Simulation summary

W$_{2}$C (I4/mcm)
functional: hybrid DFT (HSE06)
remark: without LO-TO splitting
highest optical phonon frequency at Γ: 662 cm^-1

Y$_{2}$BiO$_{2}$ (I4/mmm), +2.4% isotropic strain within the (100) plane
functional: DFT (r2SCAN)
cell volume per atom: 21 Å³ per atom

MgSiO$_{3}$ (C2/m)
functional: DD-RSH-CAM
calculated E$_{gap}$: 8.9 eV
expt.: MgSiO3 (enstatite, Pbca): band gap = 8.8 eV (300 K, normal-incidence specular reflectance)

Co2B (I4/mcm)
functional: PBEsol+DMFT
calculated E$_{gap}$: 0.0 eV
expt.: band gap = 0 eV (a metal, no gap)

Ta$_{2}$WTi (F$\bar{4}$3m)
functional: PET-OMAD-S (machine-learned potential)
compression modulus: 178 GPa

Sn$_{6}$S$_{5}$Te (C2/m)
functional: r²SCAN-L
calculated E$_{gap}$: 0.0 eV

ordered Ba$_{0.5}$Ca$_{0.5}$InAlTe$_{4}$ (P422)
functional: DFT (r2SCAN)
average electron effective mass: 0.25 m₀

La$_{2}$Au (P$\bar{3}$m1), in the unit cell of La$_{2}$Ir
functional: DFT (r2SCAN)
softest optical mode frequency at q = 0 (negative if unstable): 42.02 cm^-1

Sc2WN4 (Fddd)
functional: hybrid DFT (HSE06)
lattice constant a: 6.258 Å
lattice constant b: 9.987 Å
length of lattice vector c: 11.53 Å
density ρ: 6.077 g cm⁻³
mean nearest-neighbour distance: 1.929 Å
mean W–neighbor distance (4 nearest neighbors): 1.848 Å

AgMgSbO$_{4}$ (I$\bar{4}$)
functional: TM
average electron effective mass: 0.37 m₀

LiThNTe (R$\bar{3}$m)
functional: r²SCAN+D4
cell volume per atom: 21 Å³ per atom

MoPt$_{5}$ (Cmmm)
functional: DFT (r2SCAN)
remark: without LO-TO splitting
highest optical phonon frequency at Γ: 194 cm^-1

Nb$_{6}$Mo (C2/m)
functional: GFN1-xTB (tight binding)
compression modulus: 109 GPa

Hf$_{2}$NiAl$_{3}$ (R$\bar{3}$m)
functional: PET-OMat-S (machine-learned potential)
cell volume per atom: 16 Å³ per atom

CaPdAuGa$_{2}$ (I$\bar{4}$m2)
functional: DFT (PBEsol)
enthalpy of formation: -0.6 eV/atom

V2SnWS8 (Pmm2)
functional: r²SCAN+D3(BJ)
remark: without LO-TO splitting
highest optical phonon frequency at Γ: 405 cm^-1

CuPtAl$_{2}$ (Cmmm)
functional: HSEsol
cell volume per atom: 14 Å³ per atom

2H-WTe2 (P63/mmc), +0.8% uniaxial strain along [0001]
functional: rVV10
strain energy per atom: 0.245 meV atom⁻¹
uniaxial stress (+ tensile, − compressive): 0.373 GPa

SrAg$_{4}$Sb$_{2}$ (R$\bar{3}$m)
functional: DFT (PBEsol)
enthalpy of formation: -0.3 eV/atom

SnZnS$_{2}$ (R3m)
functional: rev-vdW-DF2
calculated E$_{gap}$: 1.0 eV

K$_{3}$Ta$_{2}$BiO$_{9}$ (P$\bar{3}$m1)
functional: WC
softest optical mode frequency at q = 0 (negative if unstable): 110.8 cm^-1

Ti3Se (Cmcm)
functional: LDA (VWN)
average DOS within approximately ±0.2 eV of the Fermi level: 0.823 states/eV per atom

zinc-blende MgSe (F-43m), +1.2% biaxial strain in the (111) plane
functional: DFT (r2SCAN)
remark: without LO-TO splitting
highest optical phonon frequency at Γ: 267 cm^-1

ordered Hg$_{0.4}$Mg$_{0.6}$S (R3m)
functional: r²SCAN+D4
cell volume per atom: 24 Å³ per atom

In$_{5}$Ga$_{2}$N$_{7}$ (R3m)
functional: hybrid DFT (HSE06)
calculated smallest valence-to-conduction band gap at the same k-point: 0.785 eV

GeF$_{4}$ (I$\bar{4}$3m), at a pressure of 3 GPa
functional: HSE06+D3
calculated E$_{gap}$: 7.8 eV

TaPdCu$_{4}$ (F$\bar{4}$3m)
functional: hybrid DFT (HSE06)
remark: doubtful: it includes the strain energy of another functional's geometry
enthalpy of formation: -0.1 eV/atom

ordered CsBr$_{0.75}$I$_{0.25}$ (Cmmm), in the unit cell of Fr$_{4}$Br$_{3}$I
functional: DFT (PBEsol)
softest optical mode frequency at q = 0 (negative if unstable): 25.13 cm^-1
average electronic part of the relative permittivity: 2.622
long-wavelength index of refraction (isotropic average): 1.619

ordered VGe$_{0.5}$Si$_{1.5}$ (Amm2)
functional: hybrid DFT (HSE06)
calculated E$_{gap}$: 0.0 eV

ordered Mg$_{1.5}$Zn$_{0.5}$Au (P4/mmm)
functional: hybrid DFT (HSE06)
calculated E$_{gap}$: 0.0 eV

RbK2I3 (P-3m1)
functional: DFT (r2SCAN)
enthalpy of formation: -1.8 eV/atom

Cu$_{3}$InSb$_{2}$ (I4/mmm)
functional: hybrid DFT (HSE06)
softest optical mode frequency at q = 0 (negative if unstable): -35.45 cm^-1